Simulation summary

crystal & space group & functional & shear modulus G [GPa] & modulus of elasticity in tension [GPa] \\
\hline
orthorhombic Ti$_{18}$Mo$_6$N$_{23}$ & Pmmm & r2SCAN & 186 & 464 \\
rhombohedral Gd$_{13}$Sc$_3$O$_{24}$ & R-3 & r2SCAN & 60 & 159 \\
orthorhombic NaZn$_3$AlS$_5$ & P2$_1$2$_1$2$_1$ & r²SCAN+rVV10 & 31 & 81 \\
orthorhombic KNa$_2$CuGe$_3$Si & Pmn2$_1$ & r2SCAN & 16 & 41 \\
Ti3Te2O12 & P312 & r2SCAN & 67 & 172 \\
triclinic Cs$_4$AsSe$_4$ & P-1 & r²SCAN+rVV10 & 6 & 15 \\
triclinic K$_6$YZr$_4$Se$_{10}$ & P-1 & r²SCAN+rVV10 & 25 & 62 \\
tetragonal LaNiGe$_3$ & I4mm & r2SCAN & 51 & 132 \\
rhombohedral NaYS$_2$ & R-3m & r²SCAN+rVV10 & 35 & 86 \\
Hf3N4 & Pnma & PBEsol & 131 & 333 \\
tetragonal KMo$_4$O$_6$ & P4/mbm & PBEsol & 46 & 127 \\
Sr2AuReO6 & P21/c & r2SCAN & 28 & 70 \\